Relaxed structures from a DFT study of Si on Ge's site next to a vacancy of Ge in Ge (Fd-3m)

They can include metastable forms and reference structures, such as a clean host or a free molecule. Learned potentials proposed many of the starting structures, and made any amorphous part.

A periodic cell (Ge214Si, charge -2, net moment 2 μB), relaxed in HSE06:
215
Lattice="-16.9712 0.0001 0 -0.0001 16.9732 0 0 0 -16.9735" pbc="T T T"
Ge -16.273 0.707 -16.267
Ge -10.606 0.708 -16.267
Ge -4.941 0.707 -16.266
Ge -13.45 3.551 -16.265
Ge -7.761 3.553 -16.268
Ge -2.121 3.566 -16.266
Ge -10.607 6.369 -16.266
Ge -4.885 6.452 -16.312
Ge -13.456 9.194 -16.266
Ge -7.761 9.194 -16.266
Ge -16.325 11.943 -16.309
Ge -10.607 12.02 -16.266
Ge -13.451 14.837 -16.269
Ge -7.763 14.837 -16.264
Ge -2.121 14.819 -16.266
Ge -16.318 6.443 -16.222
Ge -4.89 11.944 -16.218
Ge -3.327 10.286 -15.175
Ge -0.914 8.067 -15.148
Ge -12.031 2.125 -14.856
Ge -6.353 2.13 -14.854
Ge -0.714 2.134 -14.857
Ge -14.874 4.982 -14.864
Ge -9.192 4.952 -14.853
Ge -3.528 5.004 -14.861
Ge -12.028 7.785 -14.857
Ge -9.186 10.605 -14.856
Ge -12.022 13.437 -14.852
Ge -6.338 13.405 -14.865
Ge -0.711 13.384 -14.858
Ge -14.862 16.257 -14.854
Ge -9.183 16.263 -14.856
Ge -3.528 16.253 -14.858
Ge -6.341 7.782 -14.846
Ge -14.87 10.614 -14.846
Ge -2.18 11.895 -13.565
Ge -4.935 3.56 -13.454
Ge -2.071 6.481 -13.547
Ge -16.324 9.152 -13.518
Ge -4.89 9.243 -13.516
Ge -16.281 14.83 -13.45
Ge -13.446 0.706 -13.442
Ge -7.768 0.708 -13.442
Ge -2.122 0.707 -13.444
Ge -10.61 3.535 -13.441
Ge -16.27 3.555 -13.445
Ge -13.443 6.369 -13.441
Ge -7.773 6.369 -13.447
Ge -10.607 9.194 -13.441
Ge -13.438 12.018 -13.442
Ge -7.771 12.021 -13.44
Ge -4.943 14.833 -13.444
Ge -10.604 14.853 -13.44
Ge -0.725 5.005 -12.077
Ge -14.877 7.793 -12.057
Ge -3.537 7.789 -12.073
Ge -6.338 10.596 -12.055
Ge -0.711 10.603 -12.077
Ge -3.515 13.376 -12.084
Ge -14.86 2.128 -12.029
Ge -9.189 2.121 -12.027
Ge -3.533 2.133 -12.034
Ge -12.024 4.954 -12.026
Ge -6.359 4.957 -12.029
Ge -9.188 7.78 -12.027
Ge -12.022 10.608 -12.024
Ge -14.855 13.432 -12.028
Ge -9.19 13.435 -12.026
Ge -12.025 16.266 -12.027
Ge -6.353 16.26 -12.029
Ge -0.71 16.257 -12.031
Ge -16.271 0.706 -10.614
Ge -10.607 0.707 -10.612
Ge -4.943 0.709 -10.615
Ge -13.441 3.539 -10.611
Ge -7.773 3.539 -10.612
Ge -2.115 3.564 -10.636
Ge -16.27 6.373 -10.626
Ge -10.608 6.369 -10.609
Ge -4.935 6.377 -10.628
Ge -13.451 9.192 -10.624
Ge -7.763 9.196 -10.624
Ge -2.121 9.195 -10.642
Ge -16.281 12.01 -10.63
Ge -10.604 12.02 -10.608
Ge -4.943 12.016 -10.628
Ge -13.441 14.849 -10.612
Ge -7.772 14.849 -10.611
Ge -2.129 14.821 -10.64
Ge -12.023 2.124 -9.196
Ge -6.359 2.123 -9.195
Ge -0.712 2.133 -9.205
Ge -14.86 4.957 -9.2
Ge -9.188 4.954 -9.194
Ge -3.533 4.959 -9.203
Ge -12.03 7.783 -9.197
Ge -6.353 7.782 -9.203
Ge -0.715 7.787 -9.207
Ge -14.862 10.607 -9.204
Ge -9.183 10.605 -9.198
Ge -3.528 10.602 -9.208
Ge -12.025 13.434 -9.194
Ge -6.353 13.431 -9.201
Ge -0.71 13.43 -9.204
Ge -14.855 16.265 -9.195
Ge -9.191 16.264 -9.196
Ge -3.53 16.254 -9.207
Ge -13.438 0.707 -7.78
Ge -7.776 0.707 -7.78
Ge -2.122 0.707 -7.78
Ge -16.271 3.541 -7.779
Ge -10.607 3.54 -7.78
Ge -4.943 3.541 -7.78
Ge -13.447 6.37 -7.777
Ge -7.768 6.37 -7.781
Ge -2.121 6.372 -7.78
Ge -16.273 9.194 -7.78
Ge -10.606 9.194 -7.779
Ge -4.941 9.194 -7.78
Ge -13.446 12.018 -7.782
Ge -7.768 12.019 -7.779
Ge -2.122 12.016 -7.78
Ge -16.271 14.847 -7.781
Ge -10.607 14.849 -7.78
Ge -4.943 14.846 -7.778
Ge -14.854 2.123 -6.365
Ge -9.191 2.124 -6.364
Ge -3.531 2.134 -6.353
Ge -12.025 4.954 -6.365
Ge -6.354 4.957 -6.359
Ge -0.71 4.958 -6.357
Ge -14.864 7.782 -6.354
Ge -9.182 7.783 -6.36
Ge -3.528 7.786 -6.354
Ge -12.031 10.605 -6.363
Ge -6.353 10.606 -6.357
Ge -0.714 10.603 -6.354
Ge -14.86 13.431 -6.359
Ge -9.189 13.434 -6.366
Ge -3.533 13.427 -6.354
Ge -12.023 16.264 -6.364
Ge -6.359 16.265 -6.364
Ge -0.713 16.255 -6.355
Ge -10.604 6.368 -4.951
Ge -10.61 12.02 -4.952
Ge -16.271 0.708 -4.946
Ge -10.607 0.707 -4.948
Ge -4.943 0.707 -4.946
Ge -13.441 3.54 -4.948
Ge -7.773 3.539 -4.948
Ge -2.127 3.565 -4.922
Ge -16.285 6.377 -4.926
Ge -4.943 6.373 -4.933
Ge -13.45 9.196 -4.936
Ge -7.761 9.193 -4.934
Ge -2.121 9.194 -4.921
Ge -16.27 12.016 -4.933
Ge -4.935 12.007 -4.927
Ge -13.441 14.849 -4.948
Ge -7.773 14.848 -4.948
Ge -2.115 14.824 -4.923
Ge -12.025 2.122 -3.533
Ge -6.354 2.128 -3.53
Ge -0.71 2.13 -3.529
Ge -14.855 4.956 -3.531
Ge -9.189 4.954 -3.533
Ge -3.518 5.007 -3.48
Ge -12.022 7.78 -3.536
Ge -6.335 7.791 -3.502
Ge -0.711 7.792 -3.482
Ge -14.874 10.597 -3.505
Ge -9.192 10.608 -3.536
Ge -3.528 10.6 -3.483
Ge -12.024 13.435 -3.533
Ge -6.359 13.432 -3.531
Ge -0.725 13.384 -3.482
Ge -14.86 16.26 -3.53
Ge -9.189 16.266 -3.533
Ge -3.533 16.258 -3.529
Ge -13.447 0.71 -2.117
Ge -7.768 0.707 -2.117
Ge -2.121 0.707 -2.115
Ge -10.604 3.536 -2.119
Ge -16.285 3.561 -2.111
Ge -4.943 3.554 -2.114
Ge -13.436 6.37 -2.118
Ge -7.771 6.369 -2.118
Ge -10.607 9.194 -2.119
Ge -13.443 12.02 -2.118
Ge -7.773 12.013 -2.118
Ge -16.27 14.834 -2.114
Ge -4.935 14.832 -2.11
Ge -10.608 14.851 -2.119
Ge -2.18 6.489 -1.998
Ge -4.885 9.149 -2.035
Ge -16.318 9.238 -2.044
Ge -2.071 11.913 -2.007
Ge -14.864 2.134 -0.706
Ge -9.181 2.127 -0.705
Ge -3.528 2.134 -0.701
Ge -12.022 4.952 -0.707
Ge -6.335 4.986 -0.696
Ge -0.711 5.005 -0.695
Ge -14.868 7.774 -0.714
Ge -9.187 7.784 -0.703
Ge -12.028 10.604 -0.702
Ge -6.341 10.614 -0.706
Ge -14.877 13.404 -0.694
Ge -9.189 13.433 -0.707
Ge -3.537 13.388 -0.699
Ge -12.03 16.263 -0.704
Ge -6.353 16.257 -0.705
Ge -0.715 16.253 -0.701
Si -3.407 7.993 -0.494
Ge -0.915 10.313 -0.42
